Compound; Case; Method; Remark; Result
amorphous In-Ga-Zn-O (In:Ga:Zn = 2:1:3); "O atom (bonded to 2 In, 1 Ga and 1 Zn; 3.02 Å from the defect) at an O vacancy (charge 0; the missing O was bonded to 1 In, 2 Ga and 1 Zn; nearest metals Ga at 1.5 Å, In at 1.9 Å, Zn at 2.0 Å, Ga at 2.4 Å and In at 3.2 Å)"; r²SCAN; "such values missed their lab check; a learned potential made the glass"; "electric quadrupole coupling constant C_Q of the O-17 nucleus 2.75 MHz; electric field gradient asymmetry parameter 0.72"
amorphous InGaZnO4; "O atom (bonded to 2 Ga and 1 Zn; 3.02 Å from the defect) at interstitial H (charge +1; as a hydroxyl; nearest metals Ga at 2.4 Å, Zn at 2.6 Å, Ga at 2.6 Å, Ga at 3.1 Å and Zn at 3.1 Å)"; HSE06 on r2SCAN geometries; "such values missed their lab check; a learned potential made the glass"; electric quadrupole coupling constant C_Q of the O-17 nucleus 5.19 MHz
amorphous In-Ga-O with In:Ga = 3:1; "O atom (bonded to 3 In and 1 Ga; 2.94 Å from the defect) at an O vacancy holding two H (charge 0; as two H on metals; the missing O was bonded to 1 In and 2 Ga; nearest metals Ga at 1.8 Å, In at 2.2 Å, Ga at 2.5 Å, Ga at 2.9 Å and Ga at 3.5 Å)"; HSE06 on r2SCAN geometries; "such values missed their lab check; a learned potential made the glass"; electric quadrupole coupling constant C_Q of the O-17 nucleus 2.98 MHz
amorphous In-Ga-Zn oxide (In:Ga:Zn = 3:1:2); O atom (bonded to 2 In and 2 Zn at 1.93 to 2.32 Å), defect-free, quenched sample 5; r²SCAN; "such values missed their lab check; a learned potential made the glass; the sign means little, as η is near 1"; "electric quadrupole coupling constant C_Q of the O-17 nucleus 2.65 MHz; electric field gradient asymmetry parameter 0.97"
amorphous In-Ga-Zn-O (In:Ga:Zn = 2:1:2); O atom (bonded to 2 Ga and 1 Zn at 1.83 to 1.95 Å), defect-free, melt-quenched sample 4; HSE06 on r2SCAN geometries; "such values missed their lab check; a learned potential made the glass"; electric quadrupole coupling constant C_Q of the O-17 nucleus -4.58 MHz
amorphous Ga-Zn-O with Ga:Zn = 1:2; "O atom (bonded to 1 Ga and 2 Zn; 2.82 Å from the defect) at interstitial H (charge +1; as a hydroxyl; nearest metals Zn at 2.5 Å, Zn at 2.7 Å, Zn at 2.8 Å, Ga at 2.8 Å and Ga at 3.1 Å)"; r²SCAN; "such values missed their lab check; a learned potential made the glass; includes a lasting rearrangement of the glass"; "electric quadrupole coupling constant C_Q of the O-17 nucleus 5.10 MHz; electric field gradient asymmetry parameter 0.84"
amorphous Ga-Zn-O with Ga:Zn = 2:1; "O atom (bonded to 2 Ga and 1 Zn; 3.13 Å from the defect) at an O vacancy (charge +2; the missing O was bonded to 3 Ga; nearest metals Ga at 2.0 Å, Ga at 2.2 Å, Ga at 2.4 Å, Zn at 3.1 Å and Ga at 3.1 Å)"; r²SCAN; "such values missed their lab check; a learned potential made the glass"; "electric quadrupole coupling constant C_Q of the O-17 nucleus 4.66 MHz; electric field gradient asymmetry parameter 0.33"
amorphous In-Ga oxide (In:Ga = 1:5); "O atom (bonded to 3 Ga; 3.85 Å from the defect) at interstitial H (charge -1; as a hydroxyl; nearest metals Ga at 2.3 Å, Ga at 2.4 Å, In at 2.6 Å, Ga at 2.8 Å and Ga at 3.0 Å)"; r²SCAN; "such values missed their lab check; a learned potential made the glass; metals trap two of the electrons, and in HSE06 such forms are almost never as stable as charge +1"; "electric quadrupole coupling constant C_Q of the O-17 nucleus 4.93 MHz; electric field gradient asymmetry parameter 0.70"
amorphous In-Ga-Zn-O (In:Ga:Zn = 4:2:3); "O atom (bonded to 1 In, 1 Ga and 2 Zn; 2.86 Å from the defect) at interstitial H (charge -1; as H on metal; nearest metals In at 2.0 Å, In at 2.0 Å, In at 2.3 Å, Zn at 3.0 Å and Zn at 3.0 Å)"; HSE06 on r2SCAN geometries; "such values missed their lab check; a learned potential made the glass; usually not the lowest form at this charge; includes a lasting rearrangement of the glass"; electric quadrupole coupling constant C_Q of the O-17 nucleus 3.02 MHz
amorphous In-Zn-O with In:Zn = 1:1; "O atom (bonded to 3 In; 2.72 Å from the defect) at an O vacancy holding one H (charge +1; as H on metal; the missing O was bonded to 4 In; nearest metals In at 2.1 Å, In at 2.2 Å, In at 2.8 Å, Zn at 3.2 Å and In at 3.2 Å)"; HSE06 on r2SCAN geometries; "such values missed their lab check; a learned potential made the glass; includes a lasting rearrangement of the glass"; electric quadrupole coupling constant C_Q of the O-17 nucleus 4.98 MHz
amorphous In-Ga-Zn oxide (In:Ga:Zn = 4:1:1); "O atom (of a hydroxyl; neighbours In at 2.19 Å (which has 6 O), In at 2.20 Å (6 O); H at 0.983 Å; 0.98 Å from the defect) at interstitial H (charge +1; as a hydroxyl; nearest metals In at 2.4 Å, In at 2.8 Å, In at 2.8 Å, In at 2.9 Å and Ga at 3.0 Å)"; HSE06 on r2SCAN geometries; "such values missed their lab check; a learned potential made the glass; the sign means little, as η is near 1"; "electric quadrupole coupling constant C_Q of the O-17 nucleus 4.93 MHz; electric field gradient asymmetry parameter 0.88"
amorphous In-Ga-Zn-O (In:Ga:Zn = 2:1:1); "O atom (bonded to 1 In, 1 Ga and 1 Zn; to 2 In, 1 Ga and 1 Zn without the defect; 3.18 Å from the defect) at an O vacancy holding one H (charge +1; as H on metal; the missing O was bonded to 3 In and 1 Zn; nearest metals Zn at 1.9 Å, In at 2.2 Å, In at 2.4 Å, In at 2.6 Å and In at 3.5 Å)"; r²SCAN; "such values missed their lab check; a learned potential made the glass"; "electric quadrupole coupling constant C_Q of the O-17 nucleus 4.16 MHz; electric field gradient asymmetry parameter 0.56"
amorphous In-Ga-Zn-O (In:Ga:Zn = 1:4:1); "O atom (bonded to 3 Ga; 3.18 Å from the defect) at an O vacancy (charge 0; the missing O was bonded to 3 Ga; nearest metals Ga at 1.4 Å, Ga at 1.6 Å, Ga at 2.1 Å, Ga at 2.8 Å and Ga at 3.4 Å)"; HSE06 on r2SCAN geometries; "such values missed their lab check; a learned potential made the glass"; electric quadrupole coupling constant C_Q of the O-17 nucleus 5.67 MHz
amorphous In-Ga-Zn-O (In:Ga:Zn = 2:2:1); "O atom (bonded to 2 In and 2 Ga; 3.97 Å from the defect) at interstitial H (charge +1; as a hydroxyl; nearest metals Ga at 2.4 Å, In at 2.5 Å, Zn at 2.8 Å, Ga at 2.9 Å and In at 3.4 Å)"; LAK on r2SCAN geometries; "such values missed their lab check; a learned potential made the glass"; electric quadrupole coupling constant C_Q of the O-17 nucleus -1.31 MHz
amorphous In-Ga-Zn-O (In:Ga:Zn = 1:1:2); "O atom (bonded to 1 In and 3 Zn; 2.55 Å from the defect) at an O vacancy holding two H (charge 0; as two H on metals; the missing O was bonded to 2 In and 2 Zn; nearest metals Zn at 2.1 Å, Zn at 2.2 Å, In at 2.2 Å, In at 2.5 Å and Zn at 3.5 Å)"; r²SCAN; "such values missed their lab check; a learned potential made the glass"; "electric quadrupole coupling constant C_Q of the O-17 nucleus -0.87 MHz; electric field gradient asymmetry parameter 0.65"
amorphous In-Ga-Zn-O (In:Ga:Zn = 3:1:1); "O atom (bonded to 2 In and 1 Ga; 3.51 Å from the defect) at interstitial H (charge +1; as a hydroxyl; nearest metals Zn at 2.5 Å, In at 2.7 Å, Zn at 2.7 Å, In at 2.8 Å and Zn at 2.8 Å)"; r²SCAN; "such values missed their lab check; a learned potential made the glass"; "electric quadrupole coupling constant C_Q of the O-17 nucleus 3.78 MHz; electric field gradient asymmetry parameter 0.55"
amorphous In-Ga-O with In:Ga = 1:1; "O atom (bonded to 2 In and 2 Ga; 3.16 Å from the defect) at interstitial H (charge -1; as a hydroxyl; nearest metals Ga at 2.5 Å, In at 2.6 Å, Ga at 2.8 Å, In at 3.2 Å and In at 3.3 Å)"; HSE06 on r2SCAN geometries; "such values missed their lab check; a learned potential made the glass; metals trap two of the electrons, and in HSE06 such forms are almost never as stable as charge +1"; electric quadrupole coupling constant C_Q of the O-17 nucleus 3.39 MHz
amorphous Ga-Zn-O with Ga:Zn = 1:5; "O atom (neighbours Zn at 1.87 Å (which has 4 O), Zn at 1.88 Å (3 O), Zn at 1.94 Å (4 O); 2.78 Å from the defect) at interstitial H (charge -1; as H on metal; nearest metals Zn at 1.6 Å, Zn at 1.8 Å, Zn at 1.9 Å, Zn at 3.3 Å and Zn at 3.4 Å)"; r²SCAN; "such values missed their lab check; a learned potential made the glass; usually not the lowest form at this charge"; "electric quadrupole coupling constant C_Q of the O-17 nucleus 3.87 MHz; electric field gradient asymmetry parameter 0.57"
amorphous Ga-Zn-O with Ga:Zn = 1:1; "O atom (bonded to 2 Ga and 1 Zn; 3.36 Å from the defect) at interstitial H (charge -1; as H on metal; nearest metals Zn at 1.6 Å, Ga at 2.6 Å, Zn at 2.6 Å, Zn at 3.0 Å and Ga at 3.1 Å)"; LAK on r2SCAN geometries; "such values missed their lab check; a learned potential made the glass; usually not the lowest form at this charge"; electric quadrupole coupling constant C_Q of the O-17 nucleus 5.79 MHz
amorphous In-Zn-O with In:Zn = 1:3; "O atom (bonded to 2 In and 2 Zn; to 3 In and 2 Zn without the defect; 3.57 Å from the defect) at interstitial H (charge -1; as a hydroxyl; nearest metals Zn at 2.4 Å, Zn at 2.4 Å, In at 2.5 Å, In at 2.6 Å and Zn at 3.4 Å)"; HSE06 on r2SCAN geometries; "such values missed their lab check; a learned potential made the glass; it may ionize in a larger cell; metals trap two of the electrons, and in HSE06 such forms are almost never as stable as charge +1"; electric quadrupole coupling constant C_Q of the O-17 nucleus 1.39 MHz
amorphous In-Ga-Zn-O (In:Ga:Zn = 1:2:1); "O atom (bonded to 1 In and 2 Ga; 3.06 Å from the defect) at an O vacancy holding one H (charge +1; as H on metal; the missing O was bonded to 1 In, 2 Ga and 1 Zn; nearest metals Zn at 1.9 Å, In at 2.0 Å, Ga at 2.4 Å, Ga at 2.9 Å and Ga at 3.2 Å)"; HSE06 on r2SCAN geometries; "such values missed their lab check; a learned potential made the glass; includes a lasting rearrangement of the glass"; electric quadrupole coupling constant C_Q of the O-17 nucleus 6.02 MHz
amorphous In-Ga-Zn-O (In:Ga:Zn = 1:3:2); "O atom (bonded to 2 In and 1 Ga; 3.49 Å from the defect) at interstitial H (charge -1; as a hydroxyl; nearest metals Ga at 2.4 Å, Ga at 2.5 Å, Ga at 2.5 Å, Ga at 2.7 Å and In at 3.3 Å)"; r²SCAN; "such values missed their lab check; a learned potential made the glass; it may ionize in a larger cell; metals trap two of the electrons, and in HSE06 such forms are almost never as stable as charge +1"; "electric quadrupole coupling constant C_Q of the O-17 nucleus 2.83 MHz; electric field gradient asymmetry parameter 0.78"
amorphous In-Ga-Zn-O (In:Ga:Zn = 5:1:3); "O atom (bonded to 3 In and 1 Ga; 3.47 Å from the defect) at interstitial H (charge +1; as a hydroxyl; nearest metals Zn at 2.3 Å, In at 2.6 Å, In at 2.7 Å, In at 2.8 Å and In at 2.9 Å)"; LAK on r2SCAN geometries; "such values missed their lab check; a learned potential made the glass; the sign means little, as η is near 1"; electric quadrupole coupling constant C_Q of the O-17 nucleus -1.85 MHz
amorphous In-Ga-Zn oxide (In:Ga:Zn = 1:3:6); O atom (bonded to 1 Ga and 3 Zn at 1.93 to 2.05 Å), defect-free, quenched sample 3; HSE06 on r2SCAN geometries; "such values missed their lab check; a learned potential made the glass"; electric quadrupole coupling constant C_Q of the O-17 nucleus 2.68 MHz
amorphous In-Zn-O with In:Zn = 1:5; "O atom (bonded to 1 In and 2 Zn; 3.24 Å from the defect) at an O vacancy holding one H (charge -1; as H on metal; the missing O was bonded to 3 In; nearest metals In at 2.1 Å, In at 2.1 Å, In at 2.3 Å, In at 3.5 Å and Zn at 3.5 Å)"; r²SCAN; "such values missed their lab check; a learned potential made the glass; it may ionize in a larger cell; metals trap two of the electrons, and in HSE06 such forms are almost never as stable as charge +1"; "electric quadrupole coupling constant C_Q of the O-17 nucleus 3.86 MHz; electric field gradient asymmetry parameter 0.37"
amorphous Ga2O3; "O atom (bonded to 3 Ga; 3.21 Å from the defect) at interstitial H (charge -1; as a hydroxyl; nearest metals Ga at 2.6 Å, Ga at 2.6 Å, Ga at 2.8 Å, Ga at 2.8 Å and Ga at 2.9 Å)"; LAK on r2SCAN geometries; "such values missed their lab check; a learned potential made the glass; metals trap two of the electrons, and in HSE06 such forms are almost never as stable as charge +1"; electric quadrupole coupling constant C_Q of the O-17 nucleus 6.39 MHz
amorphous In-Ga-Zn oxide (In:Ga:Zn = 10:1:1); "O atom (bonded to 3 In and 1 Ga; 2.88 Å from the defect) at an O vacancy holding one H (charge -1; as H on metal; the missing O was bonded to 3 In and 1 Zn; nearest metals In at 1.7 Å, In at 2.0 Å, In at 2.3 Å, In at 3.5 Å and In at 3.9 Å)"; HSE06 on r2SCAN geometries; "such values missed their lab check; a learned potential made the glass; it may ionize in a larger cell; metals trap two of the electrons, and in HSE06 such forms are almost never as stable as charge +1"; electric quadrupole coupling constant C_Q of the O-17 nucleus -3.38 MHz
amorphous In-Ga-Zn oxide (In:Ga:Zn = 1:1:4); "O atom (bonded to 4 Zn; 3.35 Å from the defect) at an O vacancy holding two H (charge 0; as two H on metals; the missing O was bonded to 1 Ga and 2 Zn; nearest metals Zn at 1.8 Å, Zn at 1.9 Å, Ga at 2.4 Å, Zn at 3.3 Å and Ga at 3.3 Å)"; LAK on r2SCAN geometries; "such values missed their lab check; a learned potential made the glass"; electric quadrupole coupling constant C_Q of the O-17 nucleus -1.73 MHz
amorphous In-Ga-O with In:Ga = 2:1; "O atom (bonded to 2 In and 2 Ga; 3.81 Å from the defect) at interstitial H (charge -1; as a hydroxyl; nearest metals Ga at 2.4 Å, In at 2.5 Å, Ga at 2.6 Å, In at 2.6 Å and In at 2.7 Å)"; r²SCAN; "such values missed their lab check; a learned potential made the glass; metals trap two of the electrons, and in HSE06 such forms are almost never as stable as charge +1; the sign means little, as η is near 1"; "electric quadrupole coupling constant C_Q of the O-17 nucleus 3.19 MHz; electric field gradient asymmetry parameter 0.94"